DFT results

CdCa3O4 [P4/mmm, tetragonal], (110) face, 4.8 Å film | r²SCAN (remark: doubtful: it includes the strain energy of another functional's geometry) | surface energy γ 0.74 J m-2
Hf3ZrO8 [I-42m], neutral Hf vacancy (site 1 of 2), 24-atom cell | PBEsol | average nearest-neighbor outward relaxation at the defect site 0.280 Å | maximum host-atom displacement 0.370 Å
Au3Cr [Pm-3m, cubic], (111) face, 9.3 Å film | LDA (remark: doubtful) | density of states N(E) averaged over approximately EF ± 0.2 eV 0.707 states/eV per atom
Ni2PtIrCo4Si8 [Cm, monoclinic] | PBEsol | E_form -0.66 eV/atom
FeCo2Ni3 [P4mm] | PBEsol | net spin moment 1.27 μ_B/atom
NbTiSi4 [F222, orthorhombic] | PET-OMat-S (machine-learned potential) | B0 157 GPa
CdLi2GeO4 [C2221, orthorhombic] | PBE | E_form -1.76 eV/atom
HfZrTi2O8 [I-4m2], (100) surface, 6.8 Å film | PBE | calculated minimum direct energy gap 3.229 eV
Sn5CdO6 [Pmm2, orthorhombic], Bi-on-Sn substitution (Bi_Sn) (site 2 of 3), 1 in 10 | PET-OMat-S (machine-learned potential) | ΔE_sub 0.82 eV
ZrHfCN [P3m1, trigonal] | PET-MAD-S 1.6 (machine-learned potential) | lowest optical phonon frequency at Γ (imaginary shown as negative) 151.6 cm-1
Ta3Nb3CP5 [R32] | LDA (remark: doubtful: it includes the strain energy of another functional's geometry) | E_form -0.42 eV/atom
TiHfSe4 [Pc, monoclinic], N-on-Se substitution (N_Se) (site 3 of 4), 1 in 16 | PBEsol | ΔE_sub 1.02 eV
FeNi [R-3m, rhombohedral], (11-20) face, 6.2 Å film | PBEsol | surface energy γ 2.63 J m-2
B2Te5 [I4/m, tetragonal], (100) face, 11.5 Å film | PBEsol | calculated minimum direct energy gap 0.715 eV
InSe [Pnnm, orthorhombic] | MACE-MPA-0 (machine-learned potential) | E_form -0.48 eV/atom; vs measured: InSe (phase not stated): formation enthalpy -120 kJ/mol
thortveitite-type Y2Si2O7, (110) face, 10.7 Å film | PBEsol | ionization potential (IP) 6.35 eV
Ga2InAlS6 [R3, rhombohedral], neutral S vacancy (V_S) (site 2 of 2), 30-atom cell | PBEsol+D3 | calculated width of the largest electronic gap close to EF 1.054 eV | calculated highest occupied to lowest unoccupied eigenvalue gap 1.054 eV
BaLaGaO4 [P212121], Cd substituting for Ga, 1 in 4 | LAK | calculated width of the largest electronic gap close to EF 3.596 eV | calculated highest occupied to lowest unoccupied eigenvalue gap 0.326 eV
AlIn2Sc2N5 [R3m, rhombohedral], neutral In vacancy (V_In) (site 2 of 2), 40-atom cell | PBEsol | average nearest-neighbor outward relaxation at the defect site 0.102 Å | maximum host-atom displacement 0.141 Å
MnZnTe2 [R3m], (11-20) surface, 4.3 Å film | PBE (remark: not the ground state) | electron affinity (EA) 3.95 eV
WNbSi4 [C2/m, monoclinic], (100) face, 16.0 Å film | LDA | workfunction 4.44 eV
Ni2GeSi [Pmc21, orthorhombic], (010) face, 5.6 Å film | PET-OMat-S (machine-learned potential) | surface energy γ 1.78 J m-2
Al2TeSe, freestanding sheet | HSEsol (remark: doubtful) | electron affinity (EA) 3.53 eV
Bi2OS2, P-on-S substitution (P_S) (1-fold site) in a sheet, 12.5% P | PBEsol (remark: doubtful) | workfunction 5.11 eV